With ωB97X-D3(BJ), we obtain for gaseous TeH(NHMe)⁻ (doublet, in loosely held pieces, anion of: hydrido(methylamido)tellurium) a shortest Te-H distance of 1.661 Å and a Te-N distance of 3.833 Å.